First-principles data

When BaNi2Ge2O7 in I4/mmm is calculated with DFT (r2SCAN) (remark: not the ground state), the calculated band gap Eg is 0.3 eV.

When orthorhombic V5Pd intermetallic in Cmmm, no. 65 is calculated with SOGGA11, the mean atomic volume is 14 A^3/atom.

When GaAlSb2S6 in R3m is calculated with rVV10, the lowest zone-center optical phonon frequency (negative if imaginary) is -34.41 cm^-1.

When trigonal As3B2Ga4Sb3 in P3m1, no. 156 (+1% (0001) biaxial strain) is calculated with PBEsol+D3(BJ), the ΔE vs. the undeformed cell is 1.645 meV atom⁻¹ and the average in-plane stress (σxx + σyy)/2 (tensile > 0) is 1.313 GPa.